Simulation summary

According to HSE06@PBE, RbAgGeF₆ (space group P3m1, no. 156) (constrained to the RbKGeF₆ lattice) has a calculated minimum vertical band gap of 5.078 eV.